InPd3Sn2 [P4mm]
functional: r2SCAN+rVV10
ΔE_f: -0.41 eV/atom

Cl8Hg2In2Pd [C2/m]
functional: rMS-RPBEl
remark: doubtful: it includes the strain energy of another functional's geometry
ΔE_f: -0.51 eV/atom

BiTeY2 [Fd-3m]
functional: TM
remark: doubtful: it includes the strain energy of another functional's geometry
ΔE_f: -1.20 eV/atom

InGa4As3Sb2 [R3m]
functional: r²SCAN
ΔE_f: -0.32 eV/atom

TiSn2Pt2S10 [P3m1]
functional: mBEEF
remark: doubtful: it includes the strain energy of another functional's geometry
ΔE_f: -0.59 eV/atom

η-carbide CCo6W6
functional: PBE
ΔE_f: -0.07 eV/atom

BaCd2Cs2Te4 [C2/m]
functional: r²SCAN
ΔE_f: -1.22 eV/atom

Nb6CoRh [P-4m2]
functional: r²SCAN
remark: doubtful: it includes the strain energy of another functional's geometry
ΔE_f: -0.16 eV/atom